{"compound": "*CH₃NC(CH₂)NCH₃ + *O → *CH₃NC(CH₂)NCH₂ + *OH on Ru(101̄1)", "method": "harmonic transition-state theory on RPBE//rev-vdW-DF2", "lg(kf/s⁻¹) at 200 °C, site-normalised, unit coverages": -0.4, "lg(kf/s⁻¹) at 300 °C, site-normalised, unit coverages": 1.9, "lg(kf/s⁻¹) at 400 °C, site-normalised, unit coverages": 3.5, "300 °C reverse rate constant per site at unit coverages, log10(k/s⁻¹)": 5.8}
{"compound": "elementary step cyclo[CH₂CH₂CH₂CH₂CHCH]* → cyclo[CH₂CH₂CH₂CHCHCH]* + H* over Si-terminated MoSi₂(112) (tetragonal phase)", "method": "harmonic transition-state theory on RPBE//rev-vdW-DF2", "log10 k_fwd (s⁻¹) at 200 °C": 7.4, "log10 k_fwd (s⁻¹) at 300 °C": 8.5, "log10 k_fwd (s⁻¹) at 400 °C": 9.3, "300 °C reverse rate constant per site at unit coverages, log10(k/s⁻¹)": 7.3, "log10 of the reactive sticking coefficient at 300 °C": -7.7}
{"compound": "H₂O* -> OH* + H* on RhSi(011) with the MnP structure, Si-terminated, in the b < a < c setting", "method": "harmonic transition-state theory on rev-vdW-DF2", "remark": "this method missed its lab check on barriers", "log10 k_fwd (s⁻¹) at 200 °C": 10.6, "log10 k_fwd (s⁻¹) at 300 °C": 10.9, "log10 k_fwd (s⁻¹) at 400 °C": 11.1, "300 °C reverse rate constant per site at unit coverages, log10(k/s⁻¹)": 3.0, "log10 of the reactive sticking coefficient at 300 °C": -0.1}
{"compound": "reaction W(N(CH3)2)* → W(CH3NCH2)* + H* on Si-terminated tetragonal WSi2(112)", "method": "harmonic transition-state theory on optB88-vdW//rev-vdW-DF2", "remark": "the same calculation in rev-vdW-DF2 missed its lab check on barriers; the barrier may be too low, as DFT didn't follow the whole path", "log10 k_fwd (s⁻¹) at 200 °C": 3.7, "log10 k_fwd (s⁻¹) at 300 °C": 5.3, "log10 k_fwd (s⁻¹) at 400 °C": 6.4, "300 °C reverse rate constant per site at unit coverages, log10(k/s⁻¹)": 4.5}